Simulation summary

Calculations on Ga on Zr's site next to Hf on Zr's site in monoclinic ZrO2 (P21/c) (charge 0, spin 1/2, about C1 symmetry) with r²SCAN on HSE06 geometries (remark: a lower, rearranged state exists) yield a net spin magnetization summed over all Ga sites of -0.01 electrons, a net spin magnetization summed over all Hf sites of 0.00 electrons, a net spin magnetization summed over all O sites of 1.04 electrons and a net spin magnetization summed over all Zr sites of -0.03 electrons.
Calculations on oxygen-site sulfur in monoclinic gallium oxide (charge state +3, total spin 1/2, O site with CN = 3 (avg. O–Ga 1.91 Å), point group ≈ C1) with PBEsol on HSE06 geometries (remark: this charge is never the stable one) yield a net spin magnetization summed over all Ga sites of 0.02 electrons, a net spin magnetization summed over all O sites of 0.47 electrons and a net spin magnetization summed over all S sites of 0.50 electrons.
Calculations on antisite gallium on the phosphorus sublattice in 3C-gallium phosphide (q = -1, S = 1/2, approximate Cs symmetry) with r²SCAN on HSE06 geometries yield a net spin magnetization summed over all Ga sites of 0.64 electrons and a net spin magnetization summed over all P sites of 0.36 electrons.
Calculations on Li on Ga's site next to Sn on Ga's site in wurtzite GaN (P63mc) (charge 0, spin 1/2, about C1 symmetry) with PBEsol on HSE06 geometries yield a net spin magnetization summed over all Ga sites of 0.00 electrons, a net spin magnetization summed over all Li sites of 0.02 electrons, a net spin magnetization summed over all N sites of 0.98 electrons and a net spin magnetization summed over all Sn sites of 0.00 electrons.